Computed values

compound  symmetry  method  result
SrAcScO4  I4mm  HSE06  computed bandgap 4.90 eV
Mn2Ni9Zn  P4/mmm  r2SCAN  unscreened plasma frequency 4.88 eV; r.m.s. Fermi speed 4.25 ×10⁵ m/s; ρλ 10.2 ×10⁻¹⁶ Ω m²; ħω_p,min 4.56 eV; largest principal value of ωp 5.04 eV; resistivity scaling figure of merit ρλ for the best axis 9.24 ×10⁻¹⁶ Ω m²
SrMgCuSi2  I-4m2  r2SCAN  average Sr Bader charge 1.35 e; average Mg Bader charge 1.55 e; average Cu Bader charge -0.33 e; average Si Bader charge -1.28 e
Ga2SbTe4Cl7  P21/c  r2SCAN+rVV10  hole effective mass along a 0.63 mₑ; effective hole mass along the ab-plane normal 19 mₑ; hole effective mass along the b axis 39 mₑ
Li3YBi2S6  C2/m  r2SCAN shifted to the HSE06 gap  E_onset (direct absorption, α = 1/μm) 3.13 eV; computed excess of the optical onset over the energy gap 0.53 eV; E_onset (direct absorption, α = 10/μm) 3.32 eV; α_dir(589 nm) 0.00 per μm; ideal PCE at 0.5 μm absorber thickness (direct transitions only) 3.0 %
NaLiGa2Cl8  I-4m2  r2SCAN+rVV10  electron density-of-states effective mass 0.53 mₑ; Nc at 300 K 9.6e+18 cm^-3; energy separation between the two lowest conduction bands 0.72 eV; mh* 4.4 mₑ; mh* (DOS) 11 mₑ; hole effective density of states (Nv) at 300 K 9.7e+20 cm^-3
Ni3V(PO4)4  Pm  r2SCAN+U  Ni 3d PDOS at EF (states/eV/Ni atom) 0.11; V 3d PDOS at EF (states/eV/V atom) 0.030; P 3p PDOS at EF (states/eV/P atom) 0.003; O 2p PDOS at EF (states/eV/O atom) 0.077
In3SbTe2  I4/mmm  r2SCAN+rVV10  compression modulus 54 GPa
HfCu2Zn  P63/mmc  r2SCAN  absorptive part ε2 of the interband dielectric function averaged from 800 to 2500 nm 26
6H perovskite NaBa3Os2O9  -  r2SCAN  ΔEf -2.17 eV atom⁻¹
Y3IrAg  Fmmm  r2SCAN  volume-normalised absorption cross-section of a small spherical particle in water over 400–700 nm 22 μm²/μm³; volume-normalised absorption cross-section of a small spherical particle in water over 700–1350 nm 5.7 μm²/μm³
Ga2TiO5  P21  HSE06  computed bandgap 4.84 eV